With DFT-r2SCAN, we obtain for C4MoTi4 (space group I4/m, No. 87) a magnitude of C_Q(Mo) of 10.8 MHz, a highest Mo NQR frequency of 3.23 MHz, a V_zz at the C nucleus of -0.71 ×10²¹ V/m² and an EFG asymmetry parameter η at the C site of 0.43.